Computed values

At the ωB97M-V//r2SCAN+rVV10 level, the reaction Hf(OCH3)3* + F* → Hf vacancy + HfF(OCH3)3(g) at a top Hf atom (originally bonded to 6 F) on HfF₄(1̄11) surface (1.78 nm^2 surface supercell) (remark: not checked against measurements) shows a desorption energy of the etch product of 3.65 eV.